Simulation summary

We ran r²SCAN on phenakite-type Li2MoO4 and found that its shear modulus μ is 18.2 GPa, its modulus of elasticity is 48.4 GPa, its Poisson's ratio (μ) is 0.33, its ρ_calc is 3.07 g/cm³, its K is 47.0 GPa and its universal anisotropy index A^U is 0.42. Experimentally, it has a density of 3.03 g/cm³ (single crystal). When HgInF [No. 129] is calculated with r²SCAN, the optical dielectric constant (real part, 633 nm) is 14 and the dielectric loss factor ε″ at 633 nm wavelength is 16. We ran HSE on NiAlCrO4 [No. 91] and found that its max. abs. magnetic moment per Cr atom (within atomic spheres) is 2.45 μ_B and its max. abs. magnetic moment per Ni atom (within atomic spheres) is 1.70 μ_B. We ran r²SCAN on Sr3Mg2P4 [No. 12] and found that its bulk modulus divided by modulus of rigidity is 1.48, its longitudinal sound velocity is 5.54 km/s, its shear-wave speed cs is 3.30 km/s, its Debye sound velocity vD is 3.65 km/s, its characteristic Debye temperature Θ is 374 K and its theoretical minimum κL is 0.80 W/m·K. We ran r²SCAN on Ag3In4 [P6/mmm] and found that its interband part of Im ε(ω) at a photon energy of 3 eV is 5.4 and its interband part of Im ε(ω) at a photon energy of 5 eV is 2.4. We ran r2SCAN+rVV10 on Ca4LaY3Se8 [R-3m] and found that its unscreened plasma energy of the conduction electrons is 4.17 eV, its smallest principal Drude plasma energy ħω_p is 3.43 eV, its lowest plasmon energy is 1.95 eV, its photon-energy span of the clear window above the plasmon is 0.00 eV, its solar absorptance of an opaque sample is 56 % and its daylight transmission at 10 nm thickness is 85 %. When K2Sc2USe6 [C2/m] is calculated with r2SCAN+rVV10, the modulus of the U atomic spin moment with SO coupling is 1.84 μ_B. When Mg3Ni2PdIn3 [No. 189] is calculated with r²SCAN, the absorption cross section per particle volume (C_abs/V) for a small sphere immersed in water, 400 to 700 nm is 13 μm²/μm³ and the absorption cross section per particle volume (C_abs/V) for a small sphere immersed in water, 700 to 1350 nm is 5.1 μm²/μm³. We ran r2SCAN+rVV10 on Ba(OH)2·H2O [No. 26] and found that its single-crystal elastic constant C44 is 15.6 GPa, its single-crystal elastic constant C55 is 21.2 GPa and its single-crystal elastic constant C66 is 25.8 GPa. When LaNb3O9 [No. 11] is calculated with HSE, the calculated minimum direct band gap is 4.07 eV and the calculated electronic band gap Eg with SOC included is 4.03 eV. Measurements on LaNb3O9 (perovskite) find a band gap of 3.22 eV. We ran r²SCAN on MgNi3Zn4 [No. 123] and found that its free-carrier plasma frequency is 5.84 eV, its rms electron group velocity at EF is 6.33 ×10⁵ m/s, its λ × ρ0 is 10.1 ×10⁻¹⁶ Ω m², its minimum plasma frequency is 5.31 eV, its ωp,max is 6.79 eV and its resistivity × MFP along the best axis is 8.05 ×10⁻¹⁶ Ω m². When Y3HfPd12 [No. 123] is calculated with r²SCAN, the Bader partial charge averaged over Y sites is 1.73 e, the Bader partial charge averaged over Hf sites is 1.85 e and the Bader partial charge averaged over Pd sites is -0.59 e. When SrPt3Ge [No. 129] is calculated with r²SCAN, the unscreened plasma energy of the conduction electrons is 3.17 eV, the smallest principal Drude plasma energy ħω_p is 2.74 eV, the lowest plasmon energy is 13.04 eV, the −Re(ε)/Im(ε) at a wavelength of 633 nm is 0.16, the solar absorptance of an opaque sample is 40 % and the daylight transmission at 10 nm thickness is 20 %. When Y4AlAt5 [C2/m] is calculated with r2SCAN+rVV10, the average Bader volume per Y atom is 19.0 Å^3, the average Bader volume per Al atom is 38.3 Å^3 and the average Bader volume per At atom is 49.6 Å^3. When La3Mg4Rh4 [No. 71] is calculated with r²SCAN, the absorption cross section per particle volume (C_abs/V) for a small sphere immersed in water, 400 to 700 nm is 16 μm²/μm³ and the absorption cross section per particle volume (C_abs/V) for a small sphere immersed in water, 700 to 1350 nm is 4.9 μm²/μm³. When Zr2WNi [P4/mmm] is calculated with r²SCAN, the n(Zr 4d) per atom summed over filled states is 3.1, the occupied Zr 4d band centre relative to EF is -2.13 eV, the n(W 5d) per atom summed over filled states is 5.1, the occupied W 5d band centre relative to EF is -1.69 eV, the n(Ni 3d) per atom summed over filled states is 8.8 and the occupied Ni 3d band centre relative to EF is -2.12 eV. We ran r2SCAN shifted to the HSE06 gap on Na3Ta3WN8 [No. 166] and found that its ordinary-ray index of refraction at a wavelength of 589 nm is 4.00 and its refractive index nc at 589 nm is 2.52. When Tl2NiI2Cl2 [No. 69] is calculated with r2SCAN+U+rVV10 shifted to the HSE06 gap, the calculated absorption onset relative to the band gap is 0.54 eV, the direct optical absorption onset E_onset at 10 μm⁻¹ is 2.92 eV, the α_direct at λ = 589 nm is 0.54 per μm and the ideal PCE at 0.5 μm absorber thickness (direct transitions only) is 14.9 %. We ran r²SCAN on HfZr2Fe3 [No. 123] and found that its N(EF) with SOC is 0.37 per eV per atom and its E_coh (SOC) is 5.23 eV/atom. When CeUCl6 [No. 174] is calculated with r2SCAN+U, the separation of the two highest valence bands in the VBM spin channel is 0.01 eV. When C6H8ClNO [P21/c] is calculated with r2SCAN+rVV10, the shortest H–O distance is 0.98 Å, the shortest H–N distance is 1.03 Å, the shortest C–H distance is 1.08 Å, the shortest C–O distance is 1.35 Å, the C–C nearest-neighbor distance is 1.38 Å and the shortest H–Cl distance is 2.09 Å. We ran r²SCAN on V2CoNi [No. 123] and found that its average Bader volume per V atom is 10.0 Å^3, its average Bader volume per Co atom is 13.1 Å^3 and its average Bader volume per Ni atom is 13.2 Å^3. We ran r2SCAN+U on Ni2FeV3(PO4)6 [P1] and found that its average volume per atom is 12 Å^3/atom. When BaNi [No. 63] is calculated with r²SCAN, the Bader partial charge averaged over Ba sites is 0.97 e and the Bader partial charge averaged over Ni sites is -0.97 e.